DFT results

Within r2SCAN+U, CsVF4 in P2/c is found to have a root-mean-square displacement of fluorine atoms along a at 298 K of 0.130 angstrom, a root-mean-square displacement of fluorine atoms along b at 298 K of 0.139 angstrom and a F c-axis RMS displacement at 298 K of 0.133 angstrom.
Within DFT-r2SCAN, beta-CdP2 in P43212 is found to have a Cd c-axis RMS displacement at 298 K of 0.106 angstrom, a 298 K rms displacement ⟨u_⊥c²⟩^(1/2) of cadmium atoms of 0.112 angstrom, a P c-axis RMS displacement at 298 K of 0.095 angstrom and a 298 K rms displacement ⟨u_⊥c²⟩^(1/2) of phosphorus atoms of 0.092 angstrom.
nickel formate dihydrate in P2₁/c, No. 14 was studied in r2SCAN+U+rVV10, where its root-mean-square displacement of nickel atoms along a at 298 K equals 0.099 angstrom, its root-mean-square displacement of nickel atoms along b at 298 K equals 0.105 angstrom, its Ni c-axis RMS displacement at 298 K equals 0.100 angstrom, its root-mean-square displacement of hydrogen atoms along a at 298 K equals 0.177 angstrom, its root-mean-square displacement of hydrogen atoms along b at 298 K equals 0.202 angstrom and its H c-axis RMS displacement at 298 K equals 0.207 angstrom.
Within r2SCAN+U, silver chromite in P2/c, No. 13 is found to have a root-mean-square displacement of oxygen atoms along a at 298 K of 0.072 angstrom, a root-mean-square displacement of oxygen atoms along b at 298 K of 0.072 angstrom and an O c-axis RMS displacement at 298 K of 0.072 angstrom.
RbNbOBr₄ in C2, No. 5 was studied in r2SCAN+rVV10, where its root-mean-square displacement of rubidium atoms along a at 298 K equals 0.231 angstrom, its root-mean-square displacement of rubidium atoms along b at 298 K equals 0.136 angstrom, its Rb c-axis RMS displacement at 298 K equals 0.143 angstrom, its root-mean-square displacement of niobium atoms along a at 298 K equals 0.128 angstrom, its root-mean-square displacement of niobium atoms along b at 298 K equals 0.085 angstrom and its Nb c-axis RMS displacement at 298 K equals 0.114 angstrom.
Within DFT-r2SCAN, Ca₁₀(AsO₄)₆Se in P-3, No. 147 is found to have a Se c-axis RMS displacement at 298 K of 0.120 angstrom and a 298 K rms displacement ⟨u_⊥c²⟩^(1/2) of selenium atoms of 0.096 angstrom.
Within DFT-r2SCAN, intermetallic SrAu₂Ga₂ in P4/nmm, No. 129 is found to have a Sr c-axis RMS displacement at 298 K of 0.110 angstrom, a 298 K rms displacement ⟨u_⊥c²⟩^(1/2) of strontium atoms of 0.105 angstrom, an Au c-axis RMS displacement at 298 K of 0.122 angstrom, a 298 K rms displacement ⟨u_⊥c²⟩^(1/2) of gold atoms of 0.125 angstrom, a Ga c-axis RMS displacement at 298 K of 0.118 angstrom and a 298 K rms displacement ⟨u_⊥c²⟩^(1/2) of gallium atoms of 0.120 angstrom.
Cs3(HSeO4)(SeO4) in P21/m was studied in DFT-r2SCAN, where its root-mean-square displacement of selenium atoms along a at 298 K equals 0.130 angstrom, its root-mean-square displacement of selenium atoms along b at 298 K equals 0.130 angstrom, its Se c-axis RMS displacement at 298 K equals 0.129 angstrom, its root-mean-square displacement of oxygen atoms along a at 298 K equals 0.168 angstrom, its root-mean-square displacement of oxygen atoms along b at 298 K equals 0.172 angstrom and its O c-axis RMS displacement at 298 K equals 0.169 angstrom.
titanium niobium oxide (TiNb₃O₆) in R-3, No. 148 was studied in r2SCAN+U, where its Ti c-axis RMS displacement at 298 K equals 0.060 angstrom, its 298 K rms displacement ⟨u_⊥c²⟩^(1/2) of titanium atoms equals 0.061 angstrom, its Nb c-axis RMS displacement at 298 K equals 0.051 angstrom, its 298 K rms displacement ⟨u_⊥c²⟩^(1/2) of niobium atoms equals 0.054 angstrom, its O c-axis RMS displacement at 298 K equals 0.074 angstrom and its 298 K rms displacement ⟨u_⊥c²⟩^(1/2) of oxygen atoms equals 0.072 angstrom.
Within r2SCAN+rVV10, silver cadmium indium selenide (AgCd₂InSe₄) in I-42m, No. 121 is found to have an Ag c-axis RMS displacement at 298 K of 0.195 angstrom, a 298 K rms displacement ⟨u_⊥c²⟩^(1/2) of silver atoms of 0.192 angstrom, a Cd c-axis RMS displacement at 298 K of 0.156 angstrom, a 298 K rms displacement ⟨u_⊥c²⟩^(1/2) of cadmium atoms of 0.153 angstrom, an In c-axis RMS displacement at 298 K of 0.126 angstrom and a 298 K rms displacement ⟨u_⊥c²⟩^(1/2) of indium atoms of 0.134 angstrom.
Ba6IrP2Br3 in C2/m was studied in r2SCAN+rVV10, where its root-mean-square displacement of barium atoms along a at 298 K equals 0.113 angstrom, its root-mean-square displacement of barium atoms along b at 298 K equals 0.112 angstrom, its Ba c-axis RMS displacement at 298 K equals 0.114 angstrom, its root-mean-square displacement of iridium atoms along a at 298 K equals 0.119 angstrom, its root-mean-square displacement of iridium atoms along b at 298 K equals 0.119 angstrom and its Ir c-axis RMS displacement at 298 K equals 0.135 angstrom.
magnesium palladium oxide (Mg₂PdO₄) in Imma, No. 74 was studied in DFT-r2SCAN, where its root-mean-square displacement of oxygen atoms along a at 298 K equals 0.074 angstrom, its root-mean-square displacement of oxygen atoms along b at 298 K equals 0.068 angstrom and its O c-axis RMS displacement at 298 K equals 0.072 angstrom.